We ran r2SCAN meta-GGA on Nb₃B₄(011) in Immm (B termination above B and B) and found that its WF is 5.44 eV. In experiments on Nb3B4 (Immm), the work function is 3.89 eV (298 K).

When substitutional O on the As site in Ca₂MgAs₂ in Cmc2₁ (at (0, 0.18, 0.75) on Wyckoff site 4a, growth optimized to form this defect) is calculated with r2SCAN+rVV10 with HSE06 band edges, the formation energy at the VBM for charge state +1 is 0.70 eV, the formation energy at the VBM for charge state 0 is 2.15 eV, the formation energy at the VBM for charge state -1 is 3.76 eV and the formation energy at the VBM for charge state -2 is 5.88 eV.